Q: What does PBEsol ΔSCF on r²SCAN geometries give for an added Si atom (bonded to 4 O at 1.62 to 1.66 Å; 3.2 Å into the orthorhombic Hf0.5Zr0.5O2 from the electrode's outer plane that the polarization points away from) at Si on Zr's site (3.2 Å into the orthorhombic Hf0.5Zr0.5O2 from the electrode's outer plane that the polarization points away from) in a stack of orthorhombic Hf0.5Zr0.5O2 between TiN(111) electrodes with 5.6 more O per nm² (remark: atoms' shifts narrowly missed their lab check; one small model of the interface; the oxide has a head-to-head domain wall; the oxide's binding energies are probably too high)?
A: The Si 2p CEBE (zero at EF, scale calibrated to one measured line) is 103.05 eV.

Q: What does PBEsol ΔSCF on r²SCAN geometries give for an added Si atom (bonded to 5 O at 1.68 to 1.79 Å; 3.2 Å into the monoclinic HfO2(010) from the electrode's outer plane) at Si on Hf's site (3.2 Å into the monoclinic HfO2(010) from the electrode's outer plane) in a stack of monoclinic HfO₂(010) sandwiched between Pt(111) electrodes (remark: atoms' shifts narrowly missed their lab check; one small model of the interface; atoms move off their sites; the oxide's binding energies are probably too high)?
A: The Si 2p CEBE (zero at EF, scale calibrated to one measured line) is 102.22 eV.